First-principles data

- Ta5Se2 (I4/mmm, tetragonal), 2D sheet, 1 layer: r²SCAN+D3(BJ) ⟨d_NN⟩ 2.758 Å, thickness d from the bottommost to the topmost atom 8.923 Å, lattice constant a 3.354 Å